PBEsol+SOC gives ErO₄W (Cmmm, #65) a magnetization M of 0.31 μB/atom.
SCAN predicts that AlCu₂Ti (Fm3̄m, #225) has a formation energy from the elements of -0.42 eV per atom.